First-principles data

formula & system & theory & remark & ¹⁷O NMR quadrupolar coupling parameter C_Q [MHz] \\
\hline
InGaZnO$_{4}$ with an amorphous structure & O atom (bonded to 2 Ga and 1 Zn; to 1 In, 2 Ga and 1 Zn without the defect; 3.83 Å from the defect) at interstitial H (charge -1; as a hydroxyl; nearest metals Ga at 2.4 Å, Ga at 2.5 Å, Zn at 2.8 Å, Ga at 2.9 Å and Ga at 3.1 Å) & HSE06 on r2SCAN geometries & such values missed their lab check; a learned potential made the glass; metals trap two of the electrons, and in HSE06 such forms are almost never as stable as charge +1 & 5.30 \\